BLYP gives the (111) surface plane of Mo (thickness t = 6.3 Å) a workfunction of 3.24 eV. In experiments on it, the work function is 4.3 eV (single crystal, (111) face, thermionic emission).